Computed values

At the GGA-PBEsol level, Ag2Hf2NbPO10 (space group C2) shows a highest zone-centre vibration of the computed cell of 1009 cm⁻¹.
At the PET-MAD-S 1.6 (machine-learned potential) level, In3Ga2AsSb4 (space group R3m) shows a shear modulus (Hill average) of 24.44 GPa, a Young's modulus (Hill average) of 62.38 GPa, an elastic constant C11 of 82.73 GPa, an elastic constant C12 of 29.19 GPa, an elastic constant C13 of 25.40 GPa and an elastic constant C33 of 92.79 GPa.
According to DFT-LDA, Ti2CuAl3 (space group P3m1) has a density of states within about 0.2 eV of the Fermi level of 0.713 states/eV per atom.
At the r2SCANh level, TlAgSe (space group P4/nmm) shows a calculated band gap of 1.06 eV.
According to MACE-MPA-0 (machine-learned potential), TiNiGe (space group Pnma) (+2% uniaxial strain along [010]) has a volume of 14.2 Å³ per atom.
At the r2SCAN meta-GGA level, Ca5MgSe6 (space group Cm) shows an electron effective mass of 0.31 electron masses.
At the DFT-LDA level, LaHgSbO (space group P4/nmm) shows a volume of 21.9 Å³ per atom.
At the LAK level, cubic Laves phase TaCr2 (+2% uniaxial strain along [111], other dimensions held) shows a density of states within about 0.2 eV of the Fermi level of 0.797 states/eV per atom, an energy relative to the unstrained cell of 6.443 meV/atom and a uniaxial stress, positive in tension of 7.169 GPa.
At the HSE06 hybrid DFT level, HfMoGa (space group I4mm) (remark: without LO-TO splitting) shows a highest zone-center phonon of 205 cm⁻¹.
At the r2SCAN meta-GGA level, SrYAl3Ga (space group R3m) shows a density of 4.243 g/cm³, a mean distance to the nearest neighbour of 2.976 Å, a lattice constant a of 5.635 Å, a lattice constant c of 13.97 Å, a mean distance from Al to its 6 nearest neighbours of 2.825 Å and a mean distance from Ga to its 6 nearest neighbours of 2.840 Å.
At the PET-MAD-S 1.6 (machine-learned potential) level, SrPtO3 (space group P63mc) (remark: without LO-TO splitting) shows a highest zone-center phonon of 666 cm⁻¹.
According to r2SCAN+D3(BJ), Al2C (space group P-3m1) (remark: without LO-TO splitting) has a highest zone-center phonon of 618 cm⁻¹.
At the HSE06 hybrid DFT level, Y3Zn2 (space group Cmmm) shows a calculated band gap of 0.00 eV.
According to EV93, Be2SnPbP4 (space group I-4) has an electron effective mass of 0.35 electron masses.
At the HSE06 hybrid DFT level, MnFe3 (space group Pm-3n) shows a density of states within about 0.4 eV of the Fermi level of 0.658 states/eV per atom, a spin polarisation near the Fermi level of -65.25 %, a highest zone-centre vibration of the computed cell of 257.7 cm⁻¹ and a largest spin moment on one atom of 3.822 μB.
At the MACE-MPA-0 (machine-learned potential) level, Pr2Sn2O5S2 (space group I4/mmm) shows a bulk modulus of 115 GPa.
According to DD-r2SCANH, Y2S3 (space group Fddd) has a calculated band gap of 3.30 eV. In experiments on Y2S3 (monoclinic, P21/m), the band gap is 2.58 eV.
According to r2SCAN meta-GGA, Cd2GeSiBi4 (space group I-4) (at 3 GPa) has a lattice constant a of 6.474 Å, a lattice constant c of 12.27 Å, a density of 7.504 g/cm³, a mean distance to the nearest neighbour of 2.702 Å and a mean distance from the Bi site to its 4 nearest neighbours of 2.757 Å.
According to GGA-PBEsol, La2O (space group P4/mmm) has a calculated band gap of 0.00 eV.
At the r2SCAN meta-GGA level, NaTlSeS2 (space group Cc) shows a hole mass (harmonic mean over directions) of 1.707 m_e, a shear modulus (Hill average) of 8.80 GPa, a Young's modulus (Hill average) of 22.90 GPa, a highest zone-centre vibration of the computed cell of 459.7 cm⁻¹, an energy of mixing from NaTlS3 and NaTlSe3 in the Cm structure of 13.55 meV/atom and a Poisson's ratio (Hill average) of 0.302.
At the DFT-LDA level, Co2NiAl3 (space group C2/m) shows a volume of 11.4 Å³ per atom.
According to r2SCAN meta-GGA, TiMoZn4 (space group P4/mmm) has a volume of 14.4 Å³ per atom.
According to SevenNet-0 (machine-learned potential), ZrPd2P2 (space group P-3m1) has an elastic constant C44 of 36.77 GPa, a Poisson's ratio (Hill average) of 0.410, a longitudinal speed of sound in a polycrystal of 5.100 km/s, a transverse speed of sound in a polycrystal of 1.989 km/s and an elastic Debye temperature of 261.9 K.
According to GGA-PBEsol, titanium orthosilicate (space group F-43m) (-1.5% biaxial strain in the (001) plane) has a calculated smallest direct gap of 4.314 eV.